Simulation summary

## Pd7WAl16 (Fmmm, no. 69), small pair separation
PET-OMat-S (machine-learned potential) results
defect–defect interaction energy (negative if attractive): -0.328 eV

## Sc14Hf14Ir19Pd2 (P1, no. 1), small pair separation
HSE03 results
remark: doubtful: it includes the strain energy of another functional's geometry
defect–defect interaction energy (negative if attractive): -0.035 eV

## Hf4PtAu7Al4 (Imm2), middle pair
PBEsol results
remark: doubtful
defect–defect interaction energy (negative if attractive): 0.174 eV

## CdGa6N2P5 (C2), far pair
r2SCAN+D3(BJ)-ATM results
remark: doubtful: it includes the strain energy of another functional's geometry
defect–defect interaction energy (negative if attractive): -0.175 eV

## Ca2Hf2Ge2O9Cl (P1), close pair
r2SCAN+D3(BJ)+SOC results
remark: doubtful: it includes the strain energy of another functional's geometry
defect–defect interaction energy (negative if attractive): -3.370 eV

## WSi5C5N (P1, no. 1), two solute atoms far from each other
SevenNet-l3i5 (machine-learned potential) results
remark: doubtful: the cell, or its vacuum, may be too small for this result
defect–defect interaction energy (negative if attractive): 0.214 eV

## LiSn7Se8 (Fmmm, no. 69), small pair separation
PET-OMAD-S (machine-learned potential) results
defect–defect interaction energy (negative if attractive): 0.126 eV

## Zr5ScNbRh5 (P1), close pair
HSE06 results
remark: doubtful: it includes the strain energy of another functional's geometry
defect–defect interaction energy (negative if attractive): -0.126 eV

## SrMo15 (R-3m, no. 166), small pair separation
PBEsol results
remark: doubtful
defect–defect interaction energy (negative if attractive): -0.601 eV

## Ag8PdZnAl2 (Cm), close pair
r²SCAN results
remark: doubtful
defect–defect interaction energy (negative if attractive): -0.047 eV

## MgAl11N8As4 (P3m1), far pair
OFR2 results
remark: doubtful: it includes the strain energy of another functional's geometry
defect–defect interaction energy (negative if attractive): -0.148 eV

## Al7GeC4O4 (C2/m), far pair
TPSS results
remark: doubtful: it includes the strain energy of another functional's geometry
defect–defect interaction energy (negative if attractive): -0.967 eV

## ZrRu17 (C2/m), middle pair
r²SCAN results
remark: doubtful
defect–defect interaction energy (negative if attractive): -0.179 eV

## Cd6Zn2S2AsSe5 (P3m1, no. 156), two solute atoms far from each other
WC results
remark: doubtful: it includes the strain energy of another functional's geometry
defect–defect interaction energy (negative if attractive): 0.047 eV

## W8Ge2GaSi13 (I4mm, no. 107), small pair separation
mBEEF results
remark: doubtful: it includes the strain energy of another functional's geometry
defect–defect interaction energy (negative if attractive): 0.170 eV

## Mg4Pd9AuP4 (Cm, no. 8), small pair separation
r²SCAN results
remark: doubtful
defect–defect interaction energy (negative if attractive): 0.763 eV

## La4Ni3CO7 (Cmme, no. 67), small pair separation
MACE-MPA-0 (machine-learned potential) results
defect–defect interaction energy (negative if attractive): -0.734 eV

## Zn2Si33C35 (P1, no. 1), middle pair
r2SCAN+rVV10 results
remark: doubtful: it includes the strain energy of another functional's geometry
defect–defect interaction energy (negative if attractive): -0.171 eV

## Zr2Co12GaSi6 (Pm, no. 6), two solute atoms far from each other
MACE-MPA-0 (machine-learned potential) results
defect–defect interaction energy (negative if attractive): 0.421 eV

## Bi3Sb9Se10Cl2Te6 (P1), far pair
HSE06+D3(BJ) results
remark: doubtful: it includes the strain energy of another functional's geometry
defect–defect interaction energy (negative if attractive): -0.343 eV

## Ge14Sb2Se19 (R3), far pair
HSE06 results
remark: doubtful: it includes the strain energy of another functional's geometry
defect–defect interaction energy (negative if attractive): -0.288 eV

## ordered Hg0.25Zn0.75Se0.125S0.875 (Pm, no. 6), two solute atoms far from each other
r2SCAN+SOC results
remark: doubtful: it includes the strain energy of another functional's geometry
defect–defect interaction energy (negative if attractive): -0.012 eV

## Si10C9Br (Cm), close pair
PBEsol results
remark: doubtful: the cells may differ in a second way, such as a distortion that only some of them made, so their differences needn't come from the stated change
defect–defect interaction energy (negative if attractive): -0.980 eV

## Pd2Au16In9 (Cm, no. 8), middle pair
BEEF-vdW results
remark: doubtful: it includes the strain energy of another functional's geometry
defect–defect interaction energy (negative if attractive): -0.077 eV